Calculated properties

Ge9Si2C (P3m1) by MACE-MPA-0 (machine-learned potential) → heat of formation 0.2 eV per atom
Sr3Sc2ZrO9 (P-3m1) by MACE-MPA-0 (machine-learned potential) → heat of formation -3.1 eV per atom